DFT results

monoclinic hafnia, Mg_{Hf}-Li_{i} pair, charge -1, atom: Mg with 6 O at 2.01 to 2.31 Å and 1 Li at 2.30 Å, part of the defect
functional: r2SCAN ΔSCF
remark: such values missed their lab check, which had only other elements; the frozen core may make Mg's shifts 10 to 20% too large
Mg 2p core-level binding energy shift relative to substitutional Mg on the Hf site in charge state -2: 0.14 eV
initial-state term of ΔE_B(Mg 2p) (reference: Mg on the Hf site, defect charge -2): 0.27 eV
core-hole screening contribution to the Mg 2p binding-energy shift with respect to substitutional Mg_Hf with charge -2: -0.13 eV

h-boron nitride, Mg_{B}-Va_{N} pair, at the measured lattice, charge -2, atom: Mg with 3 N at 1.92 to 2.34 Å and 2 B at 2.29 to 2.30 Å, part of the defect
functional: r2SCAN ΔSCF
remark: such values missed their lab check, which had only other elements; the frozen core may make Mg's shifts 10 to 20% too large
Mg 2p core-level binding energy shift relative to substitutional Mg on the B site in charge state -1: -0.76 eV
initial-state term of ΔE_B(Mg 2p) (reference: Mg on the B site, defect charge -1): -0.36 eV
core-hole screening contribution to the Mg 2p binding-energy shift with respect to substitutional Mg_B with charge -1: -0.40 eV

MgO [Fm-3m], Ti on Mg's site next to interstitial H, charge +1, atom: Mg with 1 H at 1.92 Å and 6 O at 2.05 to 2.26 Å, 1.9 Å from the defect
functional: PBEsol ΔSCF on r2SCAN geometries
remark: such values missed their lab check, which had only other elements; the frozen core may make Mg's shifts 10 to 20% too large
Mg 2p core-level shift relative to the perfect crystal: 0.66 eV

wurtzite gallium nitride [P63mc, hexagonal], In_{Ga}-Mg_{Ga} pair, charge -1, atom: Mg with 4 N at 2.02 to 2.04 Å, part of the defect
functional: PBEsol ΔSCF on r2SCAN geometries
remark: such values missed their lab check, which had only other elements; the frozen core may make Mg's shifts 10 to 20% too large
Mg 2p core-level binding energy shift relative to substitutional Mg on the Ga site in charge state -1: -0.04 eV